First-principles data

We ran r²SCAN on Ba2O(SO4) (space group C2/m) and found that its average self-force constant of Ba is 113 N/m, its average self-force constant of S is 1198 N/m and its average self-force constant of O is 292 N/m.

We ran r²SCAN on MnCo2Ga3 (space group P4/mmm) and found that its Mn RMS displacement per axis at 0 K is 0.044 Å, its Co RMS displacement per axis at 0 K is 0.041 Å and its Ga RMS displacement per axis at 0 K is 0.039 Å.